Crystal; Space group; System; Theory; Magnetic moment of Sb (at the transition state) [μB]; Relaxation volume (at the transition state) [Å³]; Shortest Sb-Ti distance (at the transition state) [Å]; Shortest Sb-N distance (at the transition state) [Å]
dititanium nitride; P4_2/mnm, tetragonal; Sb_i diffusion; r2SCAN meta-GGA; 0; 22.0; 2.37; 2.68